DFT results

Mo(110)-(2×1)-O (θ = 1/2, 3-fold hollow sites), Cl atom (in Cl4Si2; bonded to Si; one of 4 alike) of reacted Si2Cl6 (split into Cl4Si2 (on O) and 2 × Cl (on Mo)), coverage 0.89 × 10¹⁴ cm⁻² | RPBE ΔSCF on r²SCAN+rVV10 geometries (remark: not checked against measurements; other products may be lower) | ΔBE(Cl 2p3/2) vs. Cl bonded to Si in Si₂Cl₆(g) (adsorbate-free surface work function Φ added): -1.41 eV
clean monoclinic ZrO₂(1̄11) surface, Cl atom (bonded to Hf) of intact adsorbed HfCl4, coverage 0.75 × 10¹⁴ cm⁻² | PBEsol ΔSCF on r²SCAN+rVV10 geometries (remark: not checked against measurements; partly dissociated, with a bond stretched by over 18%) | Cl 2p3/2 binding energy shift relative to Cl bonded to Hf in gas-phase HfCl₄: -2.49 eV
low-cristobalite SiO₂ (101) facet terminated by single silanols at 4.9/nm², Cl atom (in C2H5Cl3Mo; bonded to Mo; accepting an H bond from O) of the adsorbed product of the step O-MoCl4* + BEt3 → O-MoEtCl3* + BEt2Cl (earlier: MoCl5 binds at O-H and loses Cl as HCl), coverage 0.61 × 10¹⁴ cm⁻² | PBEsol ΔSCF on r²SCAN+rVV10 geometries (remark: not checked against measurements; the product may have lower forms) | Cl 2p3/2 binding energy shift relative to Cl bonded to H in gas-phase HCl: -2.16 eV
Ru(0001)-(2×2) with 0.25 ML of O in hcp sites, Cl atom (bonded to 3 Ru of the surface) of reacted WOCl4 (split into Cl3OW (on O and Ru) and Cl (on Ru)), coverage 0.99 × 10¹⁴ cm⁻² | RPBE ΔSCF on r²SCAN+rVV10 geometries (remark: not checked against measurements; other products may be lower) | ΔBE(Cl 2p3/2) vs. Cl bonded to W in WOCl₄(g) (adsorbate-free surface work function Φ added): -2.37 eV
bare Rh(111), Cl atom (bonded to 3 Rh of the surface; one of 2 alike) of reacted SOCl2 (split into OS (on Rh) and 2 × Cl (on Rh)), coverage 1.01 per nm² | PBEsol ΔSCF on r²SCAN+rVV10 geometries (remark: not checked against measurements; other products may be lower) | ΔBE(Cl 2p3/2) vs. Cl bonded to S in SOCl₂(g) (adsorbate-free surface work function Φ added): -2.44 eV
OH/H-terminated Si(100)-(2×1) (one of each per dimer, all OH on the same side of the dimer row), Cl atom (bonded to Mo; one of 2 alike) of intact adsorbed MoO2Cl2, coverage 0.85 × 10¹⁴ cm⁻² | PBEsol ΔSCF on r²SCAN+rVV10 geometries (remark: not checked against measurements; at best metastable, as a reacted form is lower; less sure, as electrons probably drifted into a level that the hole pulls down) | Cl 2p3/2 binding energy shift relative to Cl bonded to Mo in gas-phase MoO₂Cl₂: -2.90 eV
Ir(111), with a quarter layer of O in fcc hollows (2×2), Cl atom (bonded to Ta; Cl-Ta 2.28 Å; one of 2 alike) of intact adsorbed TaCl5, coverage 0.98 per nm² | r²SCAN ΔSCF on r²SCAN+rVV10 geometries (remark: not checked against measurements; at best metastable, as a reacted form is lower; a bond of the surface opens) | Cl 2p3/2 binding energy shift relative to Cl bonded to Ta in gas-phase TaCl₅ (2.32 Å from its heavy neighbor), with the adsorbate-free surface's work function added: -1.65 eV | initial-state part of the Cl 2p3/2 shift (relative to Cl bonded to Ta in gaseous TaCl5, 2.32 Å from its heavy neighbour, after adding the adsorbate-free surface's work function): -0.14 eV | final-state (screening) part of the Cl 2p3/2 shift (relative to Cl bonded to Ta in gaseous TaCl5, 2.32 Å from its heavy neighbour, after adding the adsorbate-free surface's work function): -1.51 eV
clean GaN(101̄0) slab, Cl atom (bonded to Ga of the surface) of the adsorbed product of the step MoO2Cl2 → MoO2Cl* + Cl*, coverage 1.01 × 10¹⁴ cm⁻² | PBEsol ΔSCF on r²SCAN+rVV10 geometries (remark: not checked against measurements; the product may have lower forms) | Cl 2p3/2 binding energy shift relative to Cl bonded to Mo in gas-phase MoO₂Cl₂: -3.42 eV
amorphous HfO2 with 6.7 OH per nm², Cl atom (in C3H7Cl2Si; bonded to Si; one of 2 alike) of reacted Si(nPr)Cl3 (split into C3H7Cl2Si (on O) and Cl (on Hf)), coverage 0.84 per nm² | PBEsol ΔSCF on r²SCAN+rVV10 geometries (remark: not checked against measurements; one small patch, and a learned potential made the glass; other products may be lower) | core-level Cl 2p3/2 binding-energy shift (relative to Cl bonded to Si in gaseous Si(nPr)Cl3): -1.57 eV
clean NiAl(110) slab, Cl atom (bonded to Ni and 2 Al of the surface; one of 2 alike) of reacted Cl2 (split into 2 × Cl (on Al and Ni)), coverage 1.08 × 10¹⁴ cm⁻² | PBEsol ΔSCF on r²SCAN+rVV10 geometries (remark: not checked against measurements; other products may be lower) | Cl 2p3/2 XPS chemical shift referenced to Cl bonded to Cl in gas-phase Cl₂, with the work function of the surface without adsorbate added: -4.28 eV
bare bixbyite In2O3(111), Cl atom (in Cl3Hf; bonded to Hf; Cl-Hf 2.37 Å) of the adsorbed product of the step HfCl4 → HfCl3* + Cl*, coverage 0.56 per nm² | PBEsol ΔSCF on r²SCAN+rVV10 geometries (remark: not checked against measurements; the product may have lower forms) | Cl 2p3/2 binding energy shift relative to Cl bonded to Hf in gas-phase HfCl₄: -3.01 eV
hydroxylated α-Al₂O₃(0001) surface with 15.3 bridging OH groups per nm², Cl atom (in CH3AlCl; bonded to Al; accepting an H bond from O) of the adsorbed product of the step O-H* + AlMe2Cl → O-AlMeCl* + CH4, coverage 0.73 × 10¹⁴ cm⁻² | PBEsol ΔSCF on r²SCAN+rVV10 geometries (remark: not checked against measurements; the product may have lower forms) | core-level Cl 2p3/2 binding-energy shift (relative to Cl bonded to Al in gaseous AlMe2Cl): -3.26 eV
bare Cu(111), Cl atom (bonded to Mo, and to 2 Cu of the surface; one of 2 alike) of intact adsorbed MoOCl4, coverage 1.14 per nm² | RPBE ΔSCF on r²SCAN+rVV10 geometries (remark: not checked against measurements; at best metastable, as a reacted form is lower) | ΔBE(Cl 2p3/2) vs. Cl bonded to Mo in MoOCl₄(g) (adsorbate-free surface work function Φ added): -2.24 eV
OH/H-terminated Ge(100)-(2×1) (one of each per dimer, all OH on the same side of the dimer row), Cl atom (no bond to the surface; accepting 2 H bonds from O) of reacted SiMe3Cl (split into C3H9Si (on O) and Cl (with no bond to the surface)), coverage 0.78 × 10¹⁴ cm⁻² | HSE06 ΔSCF on r²SCAN+rVV10 geometries (remark: not checked against measurements; other products may be lower) | shift in chlorine 2p3/2 binding energy from that of chlorine bonded to silicon in trimethylchlorosilane (TMCS) vapor: -3.06 eV
InGaZnO₄ (amorphous, 6.9 surface OH per nm²), Cl atom (bonded to Ga of the surface) of reacted SiH2Cl2 (split into ClH2Si (on O) and Cl (on Ga)), coverage 0.86 × 10¹⁴ cm⁻² | HSE06 ΔSCF on r²SCAN+rVV10 geometries (remark: not checked against measurements; one small patch, and a learned potential made the glass; the surface is metastable, as it has a lower form; other products may be lower) | Cl 2p3/2 binding energy shift relative to Cl bonded to Si in gas-phase SiH₂Cl₂: -2.89 eV
GaAs(110) with one OH on each surface Ga atom and one H on each surface As atom, Cl atom (in Cl3Hf; bonded to Hf; Cl-Hf 2.43 Å; one of 2 alike) of the adsorbed product of the step O-H* + HfCl4 → O-HfCl3* + HCl, coverage 0.74 × 10¹⁴ cm⁻² | PBEsol ΔSCF on r²SCAN+rVV10 geometries (remark: not checked against measurements; the surface is metastable, as it has a lower form; the product may have lower forms) | Cl 2p3/2 binding energy shift relative to Cl bonded to Hf in gas-phase HfCl₄: -2.87 eV
bare C54-TiSi2(001), Cl atom (bonded to Ti of the surface; one of 2 alike) of reacted Cl2 (split into 2 × Cl (on Ti)), coverage 0.64 per nm² | r²SCAN ΔSCF on r²SCAN+rVV10 geometries (remark: not checked against measurements; the thin slab distorts; the surface is metastable, as it has a lower form; other products may be lower) | Cl 2p3/2 XPS chemical shift referenced to Cl bonded to Cl in gas-phase Cl₂, with the work function of the surface without adsorbate added: -6.10 eV | initial-state contribution to the Cl 2p3/2 core-level shift relative to Cl bonded to Cl in gas-phase Cl₂ (work function of the adsorbate-free surface added): -2.80 eV | core-hole screening component of the Cl 2p3/2 XPS shift relative to Cl-bonded Cl in gaseous Cl₂ after adding the work function of the surface without the adsorbate: -3.30 eV
(010) β-Ga₂O₃ hydroxylated to 5.8 bridging and 5.8 terminal OH/nm², Cl atom (in Cl3Hf; bonded to Hf; one of 2 alike) of the adsorbed product of the step O-H* + HfCl4 → O-HfCl3* + HCl, coverage 0.73 × 10¹⁴ cm⁻² | HSE06 ΔSCF on r²SCAN+rVV10 geometries (remark: not checked against measurements; the product may have lower forms) | Cl 2p3/2 binding energy shift relative to Cl bonded to Hf in gas-phase HfCl₄: -2.34 eV
clean MgO(100) slab, Cl atom (bonded to Si, and to Mg of the surface; Cl-Si 2.27 Å, Cl-surface Mg 2.55 Å; one of 2 alike) of intact adsorbed Si2Cl6, coverage 0.71 × 10¹⁴ cm⁻² | r²SCAN ΔSCF on r²SCAN+rVV10 geometries (remark: not checked against measurements; a bond of the surface opens) | Cl 2p3/2 binding energy shift relative to Cl bonded to Si in gas-phase Si₂Cl₆: -3.12 eV | Cl 2p3/2 BE shift, initial-state part (reference: Cl bonded to Si in gas-phase Si₂Cl₆): -1.95 eV | final-state effect on the Cl 2p3/2 core-electron binding energy shift from Cl bonded to Si in gaseous Si₂Cl₆: -1.17 eV
amorphous Si₃N₄ slab terminated by NH₂ (4.3 nm⁻²) and NH (4.3 nm⁻²), Cl atom (bonded to Si; Cl-Si 2.20 Å; one of 2 alike) of intact adsorbed Si2Cl6, coverage 0.86 × 10¹⁴ cm⁻² | r²SCAN ΔSCF on r²SCAN+rVV10 geometries (remark: not checked against measurements; one small patch, and a learned potential made the glass; the surface is metastable, as it has a lower form) | Cl 2p3/2 binding energy shift relative to Cl bonded to Si in gas-phase Si₂Cl₆: -3.86 eV | Cl 2p3/2 BE shift, initial-state part (reference: Cl bonded to Si in gas-phase Si₂Cl₆): -2.69 eV | final-state effect on the Cl 2p3/2 core-electron binding energy shift from Cl bonded to Si in gaseous Si₂Cl₆: -1.17 eV
AlN(0001) surface with 3/4 of the topmost Al atoms terminated by NH₂ and the remaining 1/4 by NH₃, Cl atom (bonded to Mo; one of 2 alike) of intact adsorbed MoO2Cl2, coverage 1.00 × 10¹⁴ cm⁻² | r²SCAN ΔSCF on r²SCAN+rVV10 geometries (remark: not checked against measurements; the slab has an unscreened polarization field; less sure, as electrons probably drifted into a level that the hole pulls down) | Cl 2p3/2 binding energy shift relative to Cl bonded to Mo in gas-phase MoO₂Cl₂: -3.69 eV | final-state effect on the Cl 2p3/2 core-electron binding energy shift from Cl bonded to Mo in gaseous MoO₂Cl₂: -1.40 eV
bare Al(111), Cl atom (bonded to Al of the surface) of the adsorbed product of the step MoOCl4 → MoOCl3* + Cl*, coverage 0.91 per nm² | PBEsol ΔSCF on r²SCAN+rVV10 geometries (remark: not checked against measurements; the product may have lower forms) | ΔBE(Cl 2p3/2) vs. Cl bonded to Mo in MoOCl₄(g) (adsorbate-free surface work function Φ added): -3.67 eV
hydroxylated wurtzite ZnO(0001) (5.6 bridging OH/nm²), Cl atom (in ClH2Si; bonded to Si) of the adsorbed product of the step O-H* + SiH2Cl2 → O-SiH2Cl* + HCl, coverage 0.92 × 10¹⁴ cm⁻² | r²SCAN ΔSCF on r²SCAN+rVV10 geometries (remark: not checked against measurements; the slab has an unscreened polarization field; the product may have lower forms) | Cl 2p3/2 binding energy shift relative to Cl bonded to Si in gas-phase SiH₂Cl₂: -2.89 eV | Cl 2p3/2 BE shift, initial-state part (reference: Cl bonded to Si in gas-phase SiH₂Cl₂): -1.40 eV | final-state effect on the Cl 2p3/2 core-electron binding energy shift from Cl bonded to Si in gaseous SiH₂Cl₂: -1.49 eV
bare RuAl(110), Cl atom (bonded to Si, and to Ru of the surface; one of 2 alike) of intact adsorbed SiMe2Cl2, coverage 1.00 per nm² | RPBE ΔSCF on r²SCAN+rVV10 geometries (remark: not checked against measurements; at best metastable, as a reacted form is lower) | core-level Cl 2p3/2 binding-energy shift (relative to Cl bonded to Si in gaseous SiMe2Cl2, after adding the adsorbate-free surface's work function): -0.76 eV
bare Pt(111), Cl atom (in Cl2MoO; bonded to Mo; one of 2 alike) of the adsorbed product of the step MoO2Cl2 → MoOCl2* + O*, coverage 0.94 per nm² | r²SCAN ΔSCF on r²SCAN+rVV10 geometries (remark: not checked against measurements; the program warned about the relaxation's electronic state; the product may have lower forms) | ΔBE(Cl 2p3/2) vs. Cl bonded to Mo in MoO₂Cl₂(g) (adsorbate-free surface work function Φ added): -2.87 eV | initial-state contribution to the Cl 2p3/2 core-level shift relative to Cl bonded to Mo in gas-phase MoO₂Cl₂, with the work function of the adsorbate-free surface added: -0.02 eV | core-hole screening part of the Cl 2p3/2 CLS relative to Cl bonded to Mo in an isolated MoO₂Cl₂ molecule, with the pre-adsorption surface work function added to the binding energy: -2.85 eV
pristine W(110), Cl atom (bonded to H, and to W of the surface) of intact adsorbed HCl, coverage 0.88 × 10¹⁴ cm⁻² | PBEsol ΔSCF on r²SCAN+rVV10 geometries (remark: not checked against measurements; at best metastable, as a reacted form is lower) | ΔBE(Cl 2p3/2) vs. Cl bonded to H in HCl(g) (adsorbate-free surface work function Φ added): -1.79 eV
TiN(111) covered by 2/3 ML O + 1/3 ML OH, both on the N sites that continue the bulk lattice, Cl atom (bonded to Ti of the surface) of adsorbed atomic Cl, coverage 1.08 × 10¹⁴ cm⁻² | RPBE ΔSCF on r²SCAN+rVV10 geometries (remark: not checked against measurements; an idealized termination; a bond of the surface opens; the hole is probably overscreened in this small cell) | ΔBE(Cl 2p3/2) vs. Cl bonded to H in HCl(g) (adsorbate-free surface work function Φ added): -4.74 eV
bare CoSi₂(111) slab whose topmost trilayer is Si–Co–Si, Cl atom (in Cl3Ge; bonded to Ge, and to Si of the surface) of reacted GeCl4 (split into Cl3Ge (on Co and Si) and Cl (on Co and Si)), coverage 0.91 × 10¹⁴ cm⁻² | PBEsol ΔSCF on r²SCAN+rVV10 geometries (remark: not checked against measurements; other products may be lower) | ΔBE(Cl 2p3/2) vs. Cl bonded to Ge in GeCl₄(g) (adsorbate-free surface work function Φ added): -2.73 eV